Simulation summary

crystal	system	theory	remark	result
the reaction (CH3)3CNH2* → CH3C(CH2)(CH3)NH2* + H* on Ru(0001) precovered with 2.9 CH2CHCH2 per nm²	1.02 nm² cell	r2SCAN+rVV10//rev-vdW-DF2	the same calculation in rev-vdW-DF2 missed its lab check on clean surfaces' barriers; any barrier to entering the layer is left out	transition-state energy referenced to the vapor-phase reactant -0.52 eV
reaction Rh(EtCp)(cod)* → Rh(cyclo[C(CHCH3)CHCHCHCH])(cod)* + H* on Rh(111) precovered with 5.7 NH per nm²	1.57 nm² cell, cod: 1,5-cyclooctadiene	optB88-vdW//rev-vdW-DF2	the same calculation in rev-vdW-DF2 missed its lab check on clean surfaces' barriers; any barrier to entering the layer is left out	transition-state energy referenced to the vapor-phase reactant 0.22 eV
bond cleavage in H₂O* to yield OH* and H* on Ir(211) with an acetylacetonate adlayer of 1.6 ligands nm⁻²	1.82 nm² cell, acac: acetylacetonate	RPBE//rev-vdW-DF2	the layer has a lower arrangement that the search missed; counts from the reactant's rearranged layer; the top may be too high, as its layer is in a higher form than the reactant's; the search may have missed a lower arrangement of the layer; any barrier to entering the layer is left out	transition-state energy referenced to the vapor-phase reactant 0.73 eV
(CH₃)₃CNH₂(ads) → (CH₃)₃CNH(ads) + H(ads) on Mo(110) at a C₆H₆ precoverage of 1.7 nm⁻²	periodic surface cell of 1.75 square nanometres	r2SCAN+rVV10//rev-vdW-DF2	the same calculation in rev-vdW-DF2 missed its lab check on clean surfaces' barriers; any barrier to entering the layer is left out	transition-state energy referenced to the vapor-phase reactant -0.52 eV
Si₃H₈(ads) → SiH₃SiH₂(ads) + SiH₃(ads) on the Si-terminated (110) surface of Mo₃Si at a CO precoverage of 3.0 nm⁻²	periodic surface cell of 1.35 square nanometres	rev-vdW-DF2	this method missed its lab check on clean surfaces' barriers	transition-state energy referenced to the vapor-phase reactant -1.71 eV; coverage-induced shift of the transition-state energy from its clean-surface value, both relative to the gas phase -0.01 eV
SiH₃N(CH₃)₂* dissociation into SiH₂N(CH₃)₂* and H* on the Si-terminated (112) surface of tetragonal WSi₂ with 18.5 preadsorbed W atoms per nm²	periodic surface cell of 1.24 square nanometres	optB88-vdW//rev-vdW-DF2	the same calculation in rev-vdW-DF2 missed its lab check on clean surfaces' barriers; the saddle has no imaginary mode on a rigid slab; the layer is metastable	transition-state energy referenced to the vapor-phase reactant -3.64 eV
the reaction SiH3N(CH3)2* → N(CH3)2* + SiH3* on Si-terminated NbSi2(10-12) precovered with 16.9 Nb per nm²	1.53 nm² cell	optB88-vdW//rev-vdW-DF2	the same calculation in rev-vdW-DF2 missed its lab check on clean surfaces' barriers; the surface itself rearranges; counts from the reactant's rearranged layer; the layer is metastable; only an estimate, as no saddle converged	transition-state energy referenced to the vapor-phase reactant -2.93 eV